Simulation summary

Calculations on orthorhombic As4Sc5Se (Immm) with r2SCAN yield a phonon-limited resistivity at 300 K of 18.0 μΩ cm.
With r2SCAN, we obtain for AlC3Ta4 MAX phase a phonon-limited resistivity at 300 K of 50.0 μΩ cm. When it is measured, the resistivity is 38.6 μΩ cm (β, ceramic).